DFT results

We ran B3LYP-D4/C-PCM with 12 explicit outer waters on [MoO2(C4H4O5)(H2O)2] in water (octahedral, singlet, ligand bound by 1 alcohol O and 1 carboxyl O, protonated at carboxyl O; ligand, in any protonation state: L-malate) and found that its mean bond length from Mo to the ligand's alcohol O is 1.907 Å, its mean bond length from Mo to the ligand's carboxyl O is 2.227 Å, its mean bond length from Mo to oxo is 1.704 Å, its mean bond length from Mo to water is 2.210 Å, its number of hydrogen bonds donated to the outer waters is 4 and its number of hydrogen bonds accepted from the outer waters is 7.

When [MoO3(C2H2O3)]²⁻(aq) (trigonal bipyramidal, singlet, ligand bound by 1 alcohol O and 1 carboxyl O; ligand, in any protonation state: glycolate) is calculated with B3LYP-D4/C-PCM with 12 explicit outer waters, the mean bond length from Mo to the ligand's alcohol O is 1.978 Å, the mean bond length from Mo to the ligand's carboxyl O is 2.298 Å, the mean bond length from Mo to oxo is 1.746 Å, the number of hydrogen bonds donated to the outer waters is 0.00 and the number of hydrogen bonds accepted from the outer waters is 7.

When [MoO2(C3H5O3)(OH)(H2O)] in water (octahedral, singlet, ligand bound by 1 alcohol O and 1 carboxyl O, protonated at carboxyl O; ligand, in any protonation state: L-lactate) is calculated with B3LYP-D4/C-PCM with 12 explicit outer waters, the mean bond length from Mo to the ligand's alcohol O is 1.942 Å, the mean bond length from Mo to the ligand's carboxyl O is 2.279 Å, the mean bond length from Mo to oxo is 1.715 Å, the mean bond length from Mo to hydroxide is 1.922 Å, the mean bond length from Mo to water is 2.375 Å and the number of hydrogen bonds donated to the outer waters is 4.